Simulation summary

CsWH₂F₈ in P1̄ by r2SCAN+U → electric field gradient Vzz at Cs 7.87 ×10²¹ V/m², EFG asymmetry parameter η at the Cs site 0.97, Cs quadrupolar coupling constant CQ (absolute value) 0.653 MHz, maximum cesium nuclear quadrupole resonance (NQR) frequency 0.126 MHz, electric field gradient Vzz at W -18.4 ×10²¹ V/m², EFG asymmetry parameter η at the W site 0.54
RbAgHfF₆ in P3̄1c by r2SCAN → electric field gradient Vzz at Hf 4.46 ×10²¹ V/m², EFG asymmetry parameter η at the Hf site 0.00, Hf quadrupolar coupling constant CQ (absolute value) 363 MHz, maximum hafnium nuclear quadrupole resonance (NQR) frequency 77.9 MHz, electric field gradient Vzz at F -2.45 ×10²¹ V/m², EFG asymmetry parameter η at the F site 0.97